r2SCAN+rVV10 with HSE06 band edges gives monolayer antimonene on W(110) (remark: this method failed a lab check: a barrier's change between two contacts, against spectra) an Ec − EF at the interface of 0.879 eV and an EF − Ev at the interface of 0.59 eV. r2SCAN+rVV10 with HSE06 band edges predicts that tetragonal TaO2(100)/orthorhombic AlGaN2(100) [wurtzite (11-20)] (remark: this method failed a lab check: a barrier's change between two metals on one substrate) has an Ec − EF at the interface of 1.31 eV and an EF − Ev at the interface of 3.08 eV. r2SCAN with HSE06 band edges gives the interface between PdSn3 and β-Ga2O3(100) (remark: this method failed its lab check) an Ec − EF at the interface of 0.45 eV and an EF − Ev at the interface of 3.73 eV. r2SCAN with hybrid band edges predicts that the amorphous AlHoO3/1L-MoSe2 interface (remark: a learned potential made the glass; this method failed its lab check; 4f levels left out) has an electron injection barrier of 2.494 eV and a hole injection barrier of 2.077 eV. r2SCAN with HSE06 band edges gives the interface between NiSi2 and Si(111), with Sb segregated at the interface (remark: this method failed its lab check) an Ec − EF at the interface of 0.36 eV and an EF − Ev at the interface of 0.76 eV. r2SCAN+rVV10 with HSE06 band edges predicts that monoclinic Cu6Sn5(100)/cubic Ge(110) (remark: this method failed a lab check: a barrier's change between two metals on one substrate) has an Ec − EF at the interface of 0.65 eV and an EF − Ev at the interface of 0.02 eV. r2SCAN+rVV10 with HSE06 band edges gives monolayer ZrS2 on Cd(0001) (remark: this method failed a lab check: a barrier's change between two contacts, against spectra) an Ec − EF at the interface of 0.281 eV and an EF − Ev at the interface of 1.705 eV. r2SCAN with HSE06 band edges predicts that the interface between TiRu and F-terminated diamond(110) (remark: this method failed its lab check) has an Ec − EF at the interface of 3.15 eV and an EF − Ev at the interface of 2.15 eV. r2SCAN+rVV10 with HSE06 band edges predicts that cubic Ag(100)/trigonal La2O2S(0001) (remark: this method failed a lab check: a barrier's change between two metals on one substrate) has an Ec − EF at the interface of 1.81 eV and an EF − Ev at the interface of 2.27 eV. r2SCAN with HSE06 band edges predicts that the interface between Tl and AlGaN2(10-10) (remark: this method failed its lab check) has an Ec − EF at the interface of 2.12 eV and an EF − Ev at the interface of 2.06 eV. r2SCAN+rVV10 with HSE06 band edges gives P4/mmm MnPt(101) on R3m MoS2(0001) (remark: this method failed a lab check: a barrier's change between two metals on one substrate) an Ec − EF at the interface of 0.60 eV and an EF − Ev at the interface of 0.81 eV. r2SCAN with hybrid band edges predicts that the amorphous B0.8Ca0.2O1.4/4H-SiC interface (remark: a learned potential made the glass; this method failed a lab check: barrier for electrons) has an electron injection barrier of 2.828 eV. r2SCAN with HSE06 band edges predicts that the interface between ErGa3 and 4H-SiC(000-1) (remark: this method failed its lab check; 4f levels left out) has an Ec − EF at the interface of 1.73 eV and an EF − Ev at the interface of 1.40 eV. r2SCAN predicts that NiSi(212)/Si(001) interface with Ge substituted for Si (1.69×10¹⁴ per cm²) (remark: an idealized interface; this method failed its lab check) has an n-type SBH of 0.56 eV and a ΦBp of 0.22 eV. r2SCAN with hybrid band edges gives amorphous Zr1O1.45N0.36 on 4H-SiC (remark: a learned potential made the glass; this method failed a lab check: barrier for electrons) an electron injection barrier of -0.127 eV. r2SCAN with HSE06 band edges predicts that the interface between TiSi and AlAs(110) (remark: this method failed a lab check: a barrier's change between two contacts on one III–V crystal; this method failed a lab check: a barrier's change between two nitrides or other such compounds on Si or Ge) has an Ec − EF at the interface of 0.65 eV and an EF − Ev at the interface of 1.34 eV. r2SCAN with HSE06 band edges gives the interface between Er3Si5 and Si(110), with La segregated at the interface (remark: this method failed its lab check; 4f levels left out) an Ec − EF at the interface of 0.69 eV and an EF − Ev at the interface of 0.43 eV. r2SCAN+rVV10 with HSE06 band edges predicts that the Al2O3(0001) (corundum structure)/Cu3Au(111) interface has an Ec − EF at the interface of 4.91 eV. r2SCAN+rVV10 with HSE06 band edges gives the CeO2(111) (fluorite type)/Au(111) interface an Ec − EF at the interface of 0.97 eV. r2SCAN with HSE06 band edges gives the interface between Al and GaP(100) (remark: this method failed a lab check: a barrier's change between two contacts on one III–V crystal; this method failed a lab check: a barrier's change between two nitrides or other such compounds on Si or Ge) an Ec − EF at the interface of 1.29 eV and an EF − Ev at the interface of 0.94 eV. In experiments on Al on GaP, the Schottky barrier for electrons is 1.05 eV (298 K, chemically prepared surface, photoresponse) and the Schottky barrier for holes is 1.17 eV (interface Fermi level above valence band maximum). r2SCAN+rVV10 with HSE06 band edges predicts that 1L-Sb2Te3 contacted by W(111) (remark: the sheet didn't stay whole; this method failed a lab check: a barrier's change between two contacts, against spectra) has an Ec − EF at the interface of 0.023 eV and an EF − Ev at the interface of 0.711 eV. r2SCAN+rVV10 with HSE06 band edges predicts that 1L-WSSe (Se side down) contacted by PdBi2 (remark: this method failed a lab check: a barrier's change between two contacts, against spectra) has an Ec − EF at the interface of 0.658 eV and an EF − Ev at the interface of 1.272 eV. r2SCAN with HSE06 band edges gives the interface between Cu3Se2 and diamond(111) (remark: this method failed its lab check) an Ec − EF at the interface of 3.92 eV and an EF − Ev at the interface of 1.37 eV. HSE06 gives W in place of Ni at the interface of NiSi(100) on Si(111) (1.3×10¹⁴ per cm²) (remark: an idealized interface; the same calculation in r2SCAN failed its lab check) an n-type SBH of 0.44 eV and a ΦBp of 0.71 eV.